Formula & Case & Theory & Remark & Result \\
\hline
polar orthorhombic (Pca21) ZrO2 with Y on 6.25% of the cation sites and compensating vacancies on 1.56% of the O sites & (001) film at 0% biaxial strain, one quasi-random Zr30Y2O63 cell, single domain, axis 1 the long one and 3 along the polarization as counted from fluorite & r2SCAN & not checked against measurements & piezoelectric modulus d33,f of a laterally clamped film along the surface normal -3.50 pm/V \\
polar o-phase of Hf0.5Zr0.5O2 (Pca2₁) & film orientation (101), biaxial strain +3%, alloy model: one Hf16Zr16O64 SQS, domain state: single, tensor axes: 1 = long axis, 3 = P direction from the fluorite reference & PBEsol & not checked against measurements; functionals disagree widely & piezoelectric modulus d33,f of a laterally clamped film along the surface normal -2.07 pm/V \\
polar o-Hf0.25Zr0.75O2 with 12.5% of the cations replaced by Gd and 3.12% of the O sites left vacant as compensation & fully relaxed, one Zr21Hf7Gd4O62 special quasirandom structure (SQS), single-domain, x_1 along the long axis and x_3 along P, with P referenced to fluorite & r2SCAN & not checked against measurements; the polar phase is strongly distorted; a more distorted form of the stress-free polar phase is lower; linear only in small strains; functionals disagree widely & clamped-film piezoelectric coefficient d33,f along c -2.32 pm/V \\
wurtzite AlN & (0001) film at +3% biaxial strain, single domain & LDA & not checked against measurements & piezoelectric modulus d33,f of a laterally clamped film along the surface normal 8.44 pm/V \\
wurtzite-type Al0.75Sc0.25N with lanthanum substituted on 8.33% of the cation sites & film orientation (0001), -3% biaxial strain, single quasi-random Al32Sc12La4N48 supercell, mono-domain & r²SCAN+rVV10 & this method missed its lab check & piezoelectric modulus d33,f of a laterally clamped film along the surface normal 6.23 pm/V \\
wurtzite GaN with Sc on 25% of the cation sites & (0001) film at -2% biaxial strain, one quasi-random Ga36Sc12N48 cell, single domain & PBEsol & the same calculation in r2SCAN+rVV10 missed its lab check & piezoelectric modulus d33,f of a laterally clamped film along the surface normal 3.07 pm/V \\
Zn-Ti co-doped wurtzite AlN with 16.7% Zn and 16.7% Ti on the cation sites & film orientation (0001), -3% biaxial strain, single quasi-random Al32Zn8Ti8N48 supercell, mono-domain & PBEsol & the same calculation in r2SCAN+rVV10 missed its lab check & piezoelectric modulus d33,f of a laterally clamped film along the surface normal 2.58 pm/V \\
Ca-Hf co-doped wurtzite AlN with 8.33% Ca and 8.33% Hf on the cation sites & film orientation (0001), +3% biaxial strain, single quasi-random Al40Ca4Hf4N48 supercell, mono-domain & LDA & the same calculation in r2SCAN+rVV10 missed its lab check & piezoelectric modulus d33,f of a laterally clamped film along the surface normal 14.33 pm/V \\
polar o-phase of ZrO2 (Pca2₁) & (111) film, 0% biaxial strain, single domain, axis 1 = long axis, axis 3 ∥ P (fluorite reference) & LDA & not checked against measurements & piezoelectric modulus d33,f of a laterally clamped film along the surface normal -1.89 pm/V \\
polar o-HfO2 with 6.25% of the cations replaced by Sc and 1.56% of the O sites left vacant as compensation & film orientation (111), biaxial strain -1%, alloy model: one Hf30Sc2O63 SQS, domain state: single, tensor axes: 1 = long axis, 3 = P direction from the fluorite reference & r²SCAN+rVV10 & not checked against measurements & piezoelectric modulus d33,f of a laterally clamped film along the surface normal -1.80 pm/V \\
polar orthorhombic (Pca21) HfO2 with Mg on 3.12% of the cation sites and compensating vacancies on 1.56% of the O sites & (001) film at -1% biaxial strain, one quasi-random Hf31MgO63 cell, single domain, axis 1 the long one and 3 along the polarization as counted from fluorite & r²SCAN+rVV10 & not checked against measurements & piezoelectric modulus d33,f of a laterally clamped film along the surface normal -2.26 pm/V \\
polar o-HfO2 with 3.12% of the cations replaced by Ca and 1.56% of the O sites left vacant as compensation & film orientation (001), biaxial strain -3%, alloy model: one Hf31CaO63 SQS, domain state: single, tensor axes: 1 = long axis, 3 = P direction from the fluorite reference & PBEsol & not checked against measurements; functionals disagree widely & piezoelectric modulus d33,f of a laterally clamped film along the surface normal -0.90 pm/V \\
polar orthorhombic (Pca21) ZrO2 with Ca on 3.12% of the cation sites and compensating vacancies on 1.56% of the O sites & (001) film at +3% biaxial strain, one quasi-random Zr31CaO63 cell, single domain, axis 1 the long one and 3 along the polarization as counted from fluorite & PBEsol & not checked against measurements & piezoelectric modulus d33,f of a laterally clamped film along the surface normal -8.38 pm/V \\
polar o-HfO2 with 6.25% of the cations replaced by Mg and 3.12% of the O sites left vacant as compensation & film orientation (001), biaxial strain 0%, alloy model: one Hf30Mg2O62 SQS, domain state: single, tensor axes: 1 = long axis, 3 = P direction from the fluorite reference & PBEsol & not checked against measurements & piezoelectric modulus d33,f of a laterally clamped film along the surface normal -2.08 pm/V \\
wz-AlN with Si and compensating vacancies on 6.25% and 2.08% of the cation lattice sites, respectively & film orientation (0001), -2% biaxial strain, single quasi-random Al44Si3N48 supercell, mono-domain & PBEsol & the same calculation in r2SCAN+rVV10 missed its lab check & piezoelectric modulus d33,f of a laterally clamped film along the surface normal 3.13 pm/V \\
wurtzite AlN with Zn on 8.33% of the cation sites and Si on 8.33% of the cation sites & (0001) film at -2% biaxial strain, one quasi-random Al40Zn4Si4N48 cell, single domain & PBEsol & the same calculation in r2SCAN+rVV10 missed its lab check & piezoelectric modulus d33,f of a laterally clamped film along the surface normal 2.77 pm/V \\